Computed values

interstitial H atom in the vicinity of the a-La₂O₃/a-SiO₂ interface, d = 1.8 Å from interface 2 into a-La₂O₃, bonding: 1 O (q = +1), 3 La (q = -1) | HISS (remark: one site in one model; a metastable level in HSE06; the H stays a proton, with its electrons on the stack's own atoms; not converged with the cell's size; the same calculation in HSE06 missed its lab check) | 0/-1 trap level above the valence band edge of amorphous La₂O₃: 2.33 eV